PET-OMat-S (machine-learned potential) run on CoGa2Al6 [No. 189], (10-10) face, d_slab = 17.8 Å finished: surface energy per unit area = 0.8 J/m²
HSE06 run on BaGa2Ge2 [No. 139], (1 0 0) face, d_slab = 4.5 Å (remark: doubtful: it includes the strain energy of another functional's geometry) finished: surface energy per unit area = 0.6 J/m²
PBEsol run on Zr3Fe [No. 123], (1 1 0) face, d_slab = 6.8 Å finished: surface energy per unit area = 1.7 J/m²
optPBE-vdW run on Mn2CoSn [F-43m], (110) surface, 4.2 Å film (remark: doubtful: it includes the strain energy of another functional's geometry) finished: surface energy per unit area = 1.4 J/m²
PBEsol run on L12 Pt3Ag [No. 221], (3 1 1) face, d_slab = 3.6 Å finished: surface energy per unit area = 1.9 J/m²
PBEsol run on ordered In0.25Al0.75P0.5Sb0.5 [No. 160], (11-20) face, d_slab = 8.4 Å finished: surface energy per unit area = 0.6 J/m²
r2SCAN run on MnNiN2 [No. 122], (1 1 0) face, d_slab = 9.0 Å finished: surface energy per unit area = 1.5 J/m²
PET-OMat-S (machine-learned potential) run on Ba2SrFeO6 [No. 87], (1 0 0) face, d_slab = 5.9 Å finished: surface energy per unit area = 0.8 J/m²
HSE06 run on BaIrIn2 [R3m], (11-20) surface, 7.0 Å film (remark: doubtful: it includes the strain energy of another functional's geometry) finished: surface energy per unit area = 0.7 J/m²
r²SCAN+SOC run on YTaGe [No. 129], (1 0 0) face, d_slab = 8.0 Å finished: surface energy per unit area = 1.9 J/m²
r2SCAN run on LiCl2 [No. 2], (1 0 0) face, d_slab = 7.0 Å finished: surface energy per unit area = 0.1 J/m²
HSE12 run on MgCdS2 [Pna21], (010) surface, 12.2 Å film (remark: doubtful: it includes the strain energy of another functional's geometry) finished: surface energy per unit area = 0.5 J/m²